harmonic transition-state theory on rev-vdW-DF2 predicts that the reaction Al(CH3)(Cp)* → Al(CH3)* + (Cp)* on Al/Ru-terminated RuAl(110) (remark: this method missed its lab check on barriers) has a log10 of the reverse rate constant in s⁻¹ at 300 °C, per site at unit coverages of 8.1.
harmonic transition-state theory on rev-vdW-DF2 predicts that the reaction Ti(CH3)2Cp2* + H* → Ti(CH3)Cp2* + CH4* on Si/Ti-terminated Ti5Si3(0001) (remark: this method missed its lab check on barriers; the program warned about an electronic state; an adsorbate's ring lies on the surface, and has nearly left its metal) has a log10 of the reverse rate constant in s⁻¹ at 300 °C, per site at unit coverages of -19.8.
harmonic transition-state theory on RPBE//rev-vdW-DF2 gives *Si2H6 → *SiH3SiH2 + *H on Mo(321) predosed with fluorine to 10.8 atoms nm⁻² (1.11 nm² cell) (remark: an adsorbed state may be short-lived; the saddle is mainly another motion than the bond's breaking) a log10 of the reverse rate constant in s⁻¹ at 300 °C, per site at unit coverages of 8.0.
harmonic transition-state theory on RPBE//rev-vdW-DF2 predicts that N2O* dissociation to NO* + N* on CO/Rh(111) with 9.9 CO species/nm² (1.01 nm² cell) (remark: the barrier may be too high, as the path starts above the reactants' lowest state; the barrier may be too low, as DFT didn't follow the whole path; an earlier saddle may be higher) has a log10 of the reverse rate constant in s⁻¹ at 300 °C, per site at unit coverages of 3.6 and a log10 of the reactive uptake coefficient at 300 °C, excluding site blocking by the layer of -14.4.
harmonic transition-state theory on RPBE//rev-vdW-DF2 gives the reaction Cu(hfac)(cod)* + H* → Cu(cod)* + Hhfac* on Al/Cu-terminated η2-CuAl(001) (axes b < c < a) (Hhfac: hexafluoroacetylacetone (enol), cod: 1,5-cyclooctadiene, hfac: hexafluoroacetylacetonate) (remark: a lower path, on which other bonds change too, may exist; the path's real top is probably higher; probably too high; only an estimate, as no saddle converged) a log10 of the reverse rate constant in s⁻¹ at 300 °C, per site at unit coverages of 1.9.
harmonic transition-state theory on optB88-vdW//rev-vdW-DF2 gives the reaction Ir(EtCp)(cod)* + O* → Ir(cyclo[CH2CH2CHCHCH2CHCHCH])(EtCp)* + OH* on Ir(100) (cod: 1,5-cyclooctadiene) (remark: the same calculation in rev-vdW-DF2 missed its lab check on barriers; an adsorbate's ring lies on the surface, and has nearly left its metal) a log10 of the reverse rate constant in s⁻¹ at 300 °C, per site at unit coverages of -20.0.
harmonic transition-state theory on RPBE//rev-vdW-DF2 gives the reaction Pt(CH3)2(Cp)* → Pt(CH3)2* + (Cp)* on Pt(111) a log10 of the reverse rate constant in s⁻¹ at 300 °C, per site at unit coverages of 4.9.
harmonic transition-state theory on optB88-vdW//rev-vdW-DF2 gives the reaction SiH3CH3* → CH3* + SiH3* on Si-terminated IrSi(011) (axes b < a < c) precovered with 4.4 PF3 per nm² (1.57 nm² cell) (remark: the same calculation in rev-vdW-DF2 missed its lab check on clean surfaces' barriers; an adsorbed state may be short-lived) a log10 of the reverse rate constant in s⁻¹ at 300 °C, per site at unit coverages of -6.6.
harmonic transition-state theory on RPBE//rev-vdW-DF2 predicts that adsorbed CH3NCH2CH(CH3)O → adsorbed CH3CHCH2NCH3 + adsorbed O on θ-CuAl2(101) with Al/Cu termination (remark: the surface itself rearranges) has a log10 of the reverse rate constant in s⁻¹ at 300 °C, per site at unit coverages of -0.4.
harmonic transition-state theory on optB88-vdW//rev-vdW-DF2 predicts that the reaction H2* → 2 H* on Ru(10-15) precovered with 1.8 dmbd per nm² (1.69 nm² cell, dmbd: 2,3-dimethylbutadiene) (remark: the same calculation in rev-vdW-DF2 missed its lab check on clean surfaces' barriers; no saddle was found on the path) has a log10 of the reverse rate constant in s⁻¹ at 300 °C, per site at unit coverages of 7.3 and a log10 of the reactive uptake coefficient at 300 °C, excluding site blocking by the layer of 0.0.
harmonic transition-state theory on optB88-vdW//rev-vdW-DF2 predicts that the surface reaction Co(CO)2(NO)_ads → Co(CO)2_ads + NO_ads at the Al/Co-terminated (110) surface of CoAl (remark: the same calculation in rev-vdW-DF2 missed its lab check on barriers; a ligand is bound by another atom than usual) has a log10 of the reverse rate constant in s⁻¹ at 300 °C, per site at unit coverages of 4.8.
harmonic transition-state theory on optB88-vdW//rev-vdW-DF2 predicts that the reaction SiBr2N(CH3)2* → SiBrN(CH3)2* + Br* on Si/Ti-terminated C54-TiSi2(131) (axes a < b < c) (remark: the same calculation in rev-vdW-DF2 missed its lab check on barriers; a pose with a barely broken bond is lower; the path may not begin at the reactant's pose) has a log10 of the reverse rate constant in s⁻¹ at 300 °C, per site at unit coverages of 7.0.
harmonic transition-state theory on RPBE//rev-vdW-DF2 gives the reaction SiH2Cl2* → SiHCl2* + H* on Ni-terminated δ-Ni2Si(100) (axes b < a < c) precovered with 5.7 CO per nm² (1.05 nm² cell) (remark: the layer rearranges into a higher form than its reference, and a lower one may exist) a log10 of the reverse rate constant in s⁻¹ at 300 °C, per site at unit coverages of 12.8 and a log10 of the reactive uptake coefficient at 300 °C, excluding site blocking by the layer of -3.6.
harmonic transition-state theory on RPBE//rev-vdW-DF2 gives the reaction Hf(N(CH3)2)3(Cp)* → Hf(CH3NCH2)(N(CH3)2)2(Cp)* + H* on Hf/N-terminated HfN(100) a log10 of the reverse rate constant in s⁻¹ at 300 °C, per site at unit coverages of -8.7 and a log10 of the reactive sticking probability at 300 °C of -27.0.
harmonic transition-state theory on optB88-vdW//rev-vdW-DF2 gives the reaction SiI3N(CH3)2* → N(CH3)2* + SiI3* on Si-terminated hexagonal MoSi2(10-11) (remark: the same calculation in rev-vdW-DF2 missed its lab check on barriers; the surface itself rearranges; an adsorbate has partly split) a log10 of the reverse rate constant in s⁻¹ at 300 °C, per site at unit coverages of -6.7.
harmonic transition-state theory on RPBE//rev-vdW-DF2 predicts that the reaction Mo((CH3)3CN)2(N(CH3)2)(NH2)* → Mo((CH3)3CN)2(HN(CH3)2)(NH)* on Mo/N-terminated β-Mo2N(001) has a log10 k_b(300 °C) in s⁻¹, backward reaction of 9.3.
harmonic transition-state theory on RPBE//rev-vdW-DF2 gives the surface step SiCl3OC(CH3)(CHC(CH3)(O))* → acac* + SiCl3* on the Co/Si-terminated CoSi2(110) surface (acac: acetylacetonate) (remark: only an estimate, as no saddle converged) a log10 of the reverse rate constant in s⁻¹ at 300 °C, per site at unit coverages of -0.2 and a log10 of the reactive sticking probability at 300 °C of -15.5.
harmonic transition-state theory on rev-vdW-DF2 predicts that the reaction WOF* → WF* + O* on Si-terminated tetragonal WSi2(112) precovered with 9.6 O per nm² (1.24 nm² cell) (remark: this method missed its lab check on clean surfaces' barriers; the surface itself rearranges; the layer rearranges into a lower form than its reference; an adsorbed state may be short-lived; the layer has a lower arrangement that the search missed; the barrier may be too high, as the path starts above the reactants' lowest state; the saddle has no imaginary mode on a rigid slab; the layer rearranges into a higher form than its reference, and a lower one may exist; the search may have missed a lower arrangement of the layer; may include a further rebuilding of the surface; the barrier may be too low, as DFT didn't follow the whole path) has a log10 of the reverse rate constant in s⁻¹ at 300 °C, per site at unit coverages of -4.9.
harmonic transition-state theory on RPBE//rev-vdW-DF2 gives dissociation of adsorbed SiH3CH3 into SiH2CH3* and H* on Si-terminated Mo3Si(110) bearing 7.4 CH3 per nm² (1.35 nm² cell) (remark: the layer rearranges into a lower form than its reference; the layer has a lower arrangement that the search missed; the layer rearranges into a higher form than its reference, and a lower one may exist) a log10 of the reverse rate constant in s⁻¹ at 300 °C, per site at unit coverages of 6.3.
harmonic transition-state theory on r²SCAN+rVV10//rev-vdW-DF2 gives the reaction SiH3N(CH3)2* → N(CH3)2* + SiH3* on Ni/Si-terminated NiSi(010) (axes b < a < c) (remark: the same calculation in rev-vdW-DF2 missed its lab check on barriers; a pose with a barely broken bond is lower) a log10 of the reverse rate constant in s⁻¹ at 300 °C, per site at unit coverages of 8.4.
harmonic transition-state theory on optB88-vdW//rev-vdW-DF2 gives SiH2I2* dissociating to SiHI2* + H* on Co/Si-terminated CoSi(100) at 2.6 acac/nm² (1.56 nm² cell, acac: acetylacetonate) (remark: the same calculation in rev-vdW-DF2 missed its lab check on clean surfaces' barriers) a log10 of the reverse rate constant in s⁻¹ at 300 °C, per site at unit coverages of 10.3 and a log10 of the reactive uptake coefficient at 300 °C, excluding site blocking by the layer of 0.0.
harmonic transition-state theory on RPBE//rev-vdW-DF2 predicts that Si3H8_ad → SiH3SiH2_ad + SiH3_ad on Nb-precovered NbSi2(10-12) (Si-term., 16.9 Nb_ad/nm²) (1.53 nm² cell) (remark: the surface itself rearranges; the layer rearranges into a lower form than its reference; an adsorbed state may be short-lived; the layer is metastable; only an estimate, as no saddle converged; may be too fast, as any rise to the separated fragments isn't counted; a reactant or product has no intact minimum) has a log10 of the reverse rate constant in s⁻¹ at 300 °C, per site at unit coverages of -8.7.
harmonic transition-state theory on RPBE//rev-vdW-DF2 predicts that the bimolecular surface step Co(tmeda)Cl2* + B* → Co(tmeda)Cl* + BCl* on Co(0001) (tmeda: tetramethylethylenediamine) (remark: a pose with a barely broken bond is lower; the path may not begin at the reactant's pose; only an estimate, as no saddle converged; further bonds break past the saddle) has a log10 of the reverse rate constant in s⁻¹ at 300 °C, per site at unit coverages of -0.9.
harmonic transition-state theory on rev-vdW-DF2 gives the reaction Ni(tmeda)Cl* + Al(CH3)2Cl2* → Ni(tmeda)(CH3)Cl* + Al(CH3)Cl2* on Al-terminated NiAl(100) (tmeda: tetramethylethylenediamine) (remark: this method missed its lab check on barriers; a bond is so stretched that an adsorbate may be little more than its pieces) a log10 of the reverse rate constant in s⁻¹ at 300 °C, per site at unit coverages of -0.8.